According to HSE06 hybrid DFT, a-La₂O₃/a-SiO₂ interface with a nearby oxygen vacancy (within a-La₂O₃, 5.8 Å beyond interface 2, first shell of 3 La) (remark: one site in one model; shallow levels aren't counted; a lower structure may be missing) has a stable charge state q at E_F = E_V (amorphous La₂O₃) of 2 e and a thermodynamically stable charge state for E_F at the a-La₂O₃ CBM of 0.00 e. According to TASK, H interstitial near the amorphous La₂O₃/amorphous HfO₂ interface (on the a-La₂O₃ side, 1.2 Å from interface 1, bonds: 1 O at charge +1, 3 La at charge -1) (remark: one site in one model; shallow levels aren't counted; includes a wider rearrangement of the stack) has a stable charge state q at E_F = E_V (amorphous La₂O₃) of 1 e and a thermodynamically stable charge state for E_F at the a-La₂O₃ CBM of -1 e.